Q: What does PBEsol give for HfAg₂BaSe₄ [I222, orthorhombic]?
A: The shear sound speed (polycrystalline) is 1.174 km/s and the θD^el is 131.8 K.

Q: What does HSE06 give for Ba₂P₇Br [P2₁/m, monoclinic]?
A: The lattice parameter a is 6.351 Å, the unit-cell edge length b is 6.932 Å and the c-axis lattice parameter is 11.97 Å.

Task: estimate the r2SCAN result for SnNa₄Se₄ [P4̄2₁c, tetragonal].
Answer: volume 26.9 Å³ per atom

Q: What does r2SCAN+rVV10+SOC give for a sheet of Li2ThBr6 [P-31m] (2 layers)?
A: The VBM depth below vacuum is 7.74 eV.

Q: What does HSE06+D3(BJ) give for Te₃As₄ [R3̄m, rhombohedral] (remark: doubtful)?
A: The mean density of states in a window of roughly ±0.4 eV centred on EF is 0.187 states/eV per atom.

Q: What does HSE06 give for Be substituting for Al in RuAl2 [Fddd] (1 in 32)?
A: The substitutional energy is 1.17 eV.

Q: What does r2SCAN+D3(BJ) give for an As dopant on a Te site (site 5 of 5) in Hf₃STe₅ [P3m1, trigonal] (1 out of 20)?
A: The substitutional energy is 1.16 eV.

Q: What does optPBE-vdW give for Hf4AlP [I422]?
A: The mean density of states in a window of roughly ±0.4 eV centred on EF is 0.494 states/eV per atom.

Task: estimate the HSE06 result for the (100) facet of IrLaGe₂Si [I4mm, tetragonal] (thickness t = 6.6 Å) (remark: doubtful: it includes the strain energy of another functional's geometry).
Answer: surface formation energy 1.20 J m⁻²

Task: estimate the r2SCAN result for the (101̄0) facet of V₅Nb [P3̄m1, trigonal] (thickness t = 11.1 Å).
Answer: mean density of states in a window of roughly ±0.2 eV centred on EF 1.523 states/eV per atom

Q: What does PBEsol give for Mg substituting for Mn (next to 4 Ge and 4 Mn) in inverse Heusler Mn2CoGe [F-43m] (12.5% Mg) (remark: doubtful)?
A: The mean density of states in a window of roughly ±0.4 eV centred on EF is 0.685 states/eV per atom, the spin polarisation near the Fermi level is 52.62 %, the total spin magnetic moment of the cell is 13.04 Bohr magnetons and the largest local spin magnetic moment μ_spin is 2.801 Bohr magnetons.

Q: What does SevenNet-l3i5 (machine-learned potential) give for Pd₃La₃Ge [Imm2, orthorhombic]?
A: The GH is 13.77 GPa, the Hill-averaged Young's modulus is 38.61 GPa, the Poisson's ratio (Voigt–Reuss–Hill average) is 0.402, the longitudinal sound velocity vl (polycrystalline) is 3.322 km/s, the shear sound speed (polycrystalline) is 1.343 km/s and the θD^el is 154.6 K.

Task: estimate the AM05 result for Sc substituting for Hf in HfTaB4 [P6/mmm] (1 in 4) (remark: doubtful: it includes the strain energy of another functional's geometry).
Answer: substitutional energy -0.30 eV

Q: What does PET-MAD-S 1.6 (machine-learned potential) give for the (112̄0) facet of Cd₅SSe₃Te [R3m, rhombohedral] (thickness t = 4.3 Å)?
A: The surface formation energy is 0.28 J m⁻².

Task: estimate the r2SCAN result for NbTiBa₂O₆ [P4/mmm, tetragonal].
Answer: lattice parameter a 4.054 Å and c-axis lattice parameter 8.097 Å

Task: estimate the r2SCAN result for an Ag dopant on a Cu site in CuUAs₂ [P4/nmm, tetragonal] (1 out of 8).
Answer: mean density of states in a window of roughly ±0.4 eV centred on EF 0.603 states/eV per atom, spin polarisation near the Fermi level 76.16 %, total spin magnetic moment of the cell 19.67 Bohr magnetons and largest local spin magnetic moment μ_spin 2.370 Bohr magnetons

Task: estimate the LDA result for a (100) film of CaZn2Al2 (about 8 Å thick) (remark: doubtful).
Answer: mean density of states in a window of roughly ±0.2 eV centred on EF 0.457 states/eV per atom

Task: estimate the PBEsol+SOC result for the (110) surface of Mn2FeAl3 [P4/mmm] (4.0 Å film).
Answer: net spin moment 1.31 Bohr magnetons per atom

Q: What does rVV10 give for a freestanding sheet of FeYF₆ [C2/m, monoclinic] (1-layer slab)?
A: The net spin moment is 0.62 Bohr magnetons per atom.

Q: What does LDA give for a freestanding sheet of Ga₂In₂S₃Te₃ (remark: doubtful)?
A: The electron affinity (EA) is 5.03 eV.

Task: estimate the PBEsol result for the (112̄0) facet of GaZnTi [P6₃/mmc, hexagonal] (thickness t = 8.4 Å).
Answer: surface formation energy 1.61 J m⁻²

Task: estimate the SCAN0 result for a neutral Zn antisite on the Cd site (site 3 of 4) in Zn₃Cd₄MgS₈ [Cm, monoclinic] (supercell of 32 atoms).
Answer: computed maximum bandgap in the neighbourhood of the Fermi energy 3.609 eV and computed energy gap between occupied and unoccupied states 3.609 eV

Q: What does r2SCAN give for Y substituting for Ti in ilmenite-type ZnTiO3 [R-3] (1 in 8)?
A: The lattice parameter a is 5.145 Å, the c-axis lattice parameter is 13.86 Å, the ⟨dNN⟩ (dopant site, 6-fold coordination) is 2.238 Å and the change in average atomic volume is 2.282 %.

Q: What does HSE06 give for the (112̄0) facet of Au₂TlKTe₂ [P3̄m1, trigonal] (thickness t = 4.7 Å)?
A: The computed smallest valence-to-conduction band gap at the same k-point is 1.012 eV.

Q: What does ωB97X give for Pb2HfZrO6 [R-3] (remark: doubtful: the step to a band edge, which was taken from another method's bands, may not hold here)?
A: The computed electronic band gap is 8.59 eV.

Q: What does PBEsol give for the (101̄0) facet of Mn₃Sc₂Ge [P6₃/mmc, hexagonal] (thickness t = 4.2 Å)?
A: The net spin moment is 0.87 Bohr magnetons per atom.

Task: estimate the r2SCAN+D3(BJ) result for a neutral Ti antisite on the Ga site in GaTi₃C [Cmmm, orthorhombic] (30-atom host supercell, chemical potentials taken from the elemental phases).
Answer: E_form 1.32 eV

Task: estimate the PBEsol result for a neutral W vacancy (site 1 of 3) in Mo₂W₄NbTa [P4̄m2, tetragonal] (32-atom host supercell, chemical potentials taken from the elemental phases).
Answer: E_form 5.16 eV

Task: estimate the r2SCAN result for the (110) facet of AlNiPt₂Co₂ [P4mm, tetragonal] (thickness t = 5.7 Å) (remark: doubtful).
Answer: mean density of states in a window of roughly ±0.2 eV centred on EF 0.746 states/eV per atom and spin polarisation near the Fermi level -40.75 %

Task: estimate the PBEsol result for KMgSbBr5Cl [P1].
Answer: ε∞ (isotropic average) 3.628 and static refractive index n(0) averaged over directions 1.905

Q: What does LDA give for SnSTe [Pmc2₁, orthorhombic]?
A: The mean density of states in a window of roughly ±0.4 eV centred on EF is 0.286 states/eV per atom.

Task: estimate the LAK result for a neutral Y-on-Pd antisite in YPd2Al [P63/mmc] (32-atom cell, from the pure elements) (remark: doubtful: it includes the strain energy of another functional's geometry).
Answer: E_form 3.16 eV